r²SCAN+rVV10 predicts that Pd3Te4 (R-3m) has a free-carrier plasma frequency of 5.09 eV, an rms band velocity at the Fermi level of 7.93 ×10⁵ m/s, a λ × ρ0 of 15.6 ×10⁻¹⁶ Ω m², an ωp,min of 3.95 eV, a highest plasma frequency ωp in any direction of 5.57 eV and a resistivity scaling figure of merit ρλ for the best axis of 13.2 ×10⁻¹⁶ Ω m².
r2SCAN predicts that Ca5Ga (P4/mmm) has an unscreened plasma energy of the conduction electrons of 3.56 eV, a lowest of the three principal unscreened plasma energies of 3.47 eV, a lowest volume plasmon energy Ep of 9.54 eV, a −ε1/ε2 at 633 nm of 1.7, an αs (opaque sample) of 28 % and a visible light transmittance of a 10 nm film of 59 %.
r2SCAN predicts that Sr3Pd2Al4 (C2/m) has an electronic DOS at the Fermi energy of 0.55 per eV per atom.
r²SCAN + spin-orbit coupling gives RbIF6 (R-3) a spin splitting of the valence band of 0.00 meV, a k-linear spin-splitting coefficient of the valence band of 0.00 eV Å, a spin splitting ΔCB of 0.00 meV and a conduction-band spin-splitting constant α of 0.00 eV Å.
HSE06 gives BiAlAsO6 (P-31c) a calculated fundamental gap including spin–orbit effects of 0.00 eV.
r2SCAN gives Pd7AuGe2 (I4/mmm) an electronic DOS at the Fermi energy of 0.35 per eV per atom.
r2SCAN predicts that SrSbO2I (Cmcm) has an electron density-of-states effective mass of 1.1 m₀, an effective conduction band density of states (300 K) of 2.8e+19 cm^-3, an energy of the next conduction band above the lowest one of 0.37 eV, a hole effective mass mh* of 1.8 m₀, an effective hole mass for density of states calculations of 2.9 m₀ and an effective DOS Nv (T = 300 K) of 1.3e+20 cm^-3.
r2SCAN predicts that V10Si6P (P-31m) has a V/N of 12.9 Å³/atom.
r²SCAN+U gives CuNiPtO4 (Imma) an E_hull of 24 meV per atom, a theoretical density of 8.24 g cm⁻³ and an E_form (SOC) of -0.885 eV/atom.
r2SCAN gives ScMg2Ru (P4mm) an unscreened plasma energy of the conduction electrons of 4.37 eV, a lowest of the three principal unscreened plasma energies of 4.27 eV, a lowest volume plasmon energy Ep of 12.49 eV, an αs (opaque sample) of 41 %, a visible light transmittance of a 10 nm film of 26 % and a width of the hyperbolic region of 0.00 eV.
GW (G0W0 from r²SCAN) gives GeNb2O6 (Cc) a calculated smallest direct gap of 3.30 eV, a quasi-particle pole strength at the valence band top of 0.77, a quasi-particle pole strength at the conduction band bottom of 0.77, a calculated fundamental gap including spin–orbit effects of 3.25 eV and a calculated direct band gap with SOC of 3.29 eV.
r²SCAN+rVV10 gives the 119Sn Mössbauer spectrum of Sn5SbSe7 (Cmcm) a mean IS (vs. CaSnO3 or SnO2) of 3.39 mm/s.
r²SCAN+U+rVV10 predicts that Pb2MnCl6 (P42/mnm) has a Weiss constant θ of -9.9 K.
r2SCAN predicts that HfZrPt (Pnma) has a partial DOS of Hf 5d states at EF per eV and Hf atom of 0.43, a partial DOS of Zr 4d states at EF per eV and Zr atom of 1.09 and a partial DOS of Pt 5d states at EF per eV and Pt atom of 0.19.
r2SCAN gives Tl2GaCrO6 (C2/m) a partial DOS of Tl 6s states at EF per eV and Tl atom of 0.002, a partial DOS of Tl 6p states at EF per eV and Tl atom of 0.001, a partial DOS of Ga 4s states at EF per eV and Ga atom of 0.001, a partial DOS of Ga 4p states at EF per eV and Ga atom of 0.00, a partial DOS of Cr 3d states at EF per eV and Cr atom of 0.13 and a partial DOS of O 2p states at EF per eV and O atom of 0.014.
r2SCAN predicts that ScPt6Zn (P4/mmm) has a shear modulus of 89.8 GPa, a Young's modulus E of 238 GPa, a Poisson's ratio σ of 0.32, a theoretical density of 17.4 g cm⁻³, a bulk modulus −V(∂P/∂V) of 227 GPa and a universal elastic anisotropy (AU) of 0.37.